Computed values

When In replacing Al (site 3 of 7) in trigonal ordered Ga0.125Al0.875Sb in P3m1 (1 in every 21 substituted) is calculated with hybrid DFT (HSE06), the calculated largest E_g near the Fermi energy is 1.154 eV and the calculated ε(lowest unoccupied) − ε(highest occupied) is 1.154 eV.
When neutral interstitial F in monoclinic K3GeSe3 in C2/m (supercell of 28 atoms) is calculated with DFT (LDA), the calculated largest E_g near the Fermi energy is 1.657 eV and the calculated ε(lowest unoccupied) − ε(highest occupied) is 0.000 eV.
We ran DFT-PBEsol on La replacing Sc in cubic Sc4C3 in I-43d (1 in every 16 substituted) and found that its calculated largest E_g near the Fermi energy is 0.273 eV and its calculated ε(lowest unoccupied) − ε(highest occupied) is 0.273 eV.
We ran vdW-DF-cx on a neutral In vacancy (6-fold site) in CdInGaO4 in Cm (28-atom cell) and found that its calculated largest E_g near the Fermi energy is 0.493 eV and its calculated ε(lowest unoccupied) − ε(highest occupied) is 0.000 eV.